PBEsol+SOC gives ZrPt₄Se₈Te₂ (space group P3m1) a D(E) averaged from about 0.4 eV below to about 0.4 eV above E_F of 0.331 states/eV per atom.

PET-OMat-S (machine-learned potential) gives GeC (space group P4̄m2) (remark: doubtful: it relaxed to a cell whose proportions differ from the given one's by over 8%) a formation energy of 0.96 eV per atom.